With SCAN, we obtain for Ru2PtNi in P-6m2 (remark: doubtful: the average over energy may be far from the value at the Fermi level itself, and can even change the other way) a density of states within about 0.2 eV of the Fermi level of 1.103 states/eV per atom.